GaGe2Sb (space group I-42d) by PET-OMat-S (machine-learned potential) => formation energy 0.02 eV atom⁻¹